Calculations on trigonal Cd3PbS2Te2 (P3m1) with SCAN (remark: doubtful: it includes the strain energy of another functional's geometry) yield a formation energy per atom of -0.48 eV per atom.
Calculations on rhombohedral MgGeO3 (magnesium metagermanate) (R32) with DFT-PBEsol yield a formation energy per atom of -2.16 eV per atom. In experiments on MgGeO3 (phase not stated), the formation enthalpy is -1208.3 kJ/mol (298 K).
With MACE-MPA-0 (machine-learned potential), we obtain for orthorhombic I5Li2Rb3 (Immm) a formation energy per atom of -1.49 eV per atom.
Calculations on monoclinic Hg5Se3Te2 (C2/m) with GAM (remark: doubtful: it includes the strain energy of another functional's geometry) yield a formation energy per atom of 0.23 eV per atom.
With PET-OMAD-S (machine-learned potential), we obtain for tetragonal AlTaW2 (P4_2/mmc) a formation energy per atom of -0.08 eV per atom.
Calculations on AgHg2ScSe3S (Cm) with DFT-r2SCAN yield a formation energy per atom of -0.70 eV per atom.
With DFT-r2SCAN, we obtain for CaPdPtGe2 (I-4m2) a formation energy per atom of -0.77 eV per atom.
With SevenNet-0 (machine-learned potential), we obtain for monoclinic Al2GaN3Zr6 (C2/m) a formation energy per atom of -1.11 eV per atom.
Calculations on trigonal Pb4S3Se3Te2 (P3m1) with r2SCAN+rVV10 yield a formation energy per atom of -0.14 eV per atom.
With DFT-PBEsol, we obtain for hexagonal AsCTiW (P6_3mc) a formation energy per atom of -0.58 eV per atom.
Calculations on orthorhombic Ag6In3Nb2Ta (Cmmm) with DFT-PBEsol yield a formation energy per atom of 0.15 eV per atom.
With r2SCAN+rVV10+SOC, we obtain for monoclinic Ga4Ta3V (Cm) (remark: doubtful: it includes the strain energy of another functional's geometry) a formation energy per atom of -0.24 eV per atom.
Calculations on hexagonal InPd2Sr (P6_3/mmc) with DFT-HSE06 yield a formation energy per atom of -0.80 eV per atom.
Calculations on LuTaN2O (Ima2) with DFT-r2SCAN yield a formation energy per atom of -2.13 eV per atom.
With r2SCAN+rVV10, we obtain for orthorhombic InIr2Y2 (Immm) a formation energy per atom of -0.84 eV per atom.
Calculations on cubic Ba2O6TiZr (Fm-3m) with MACE-MPA-0 (machine-learned potential) yield a formation energy per atom of -3.30 eV per atom.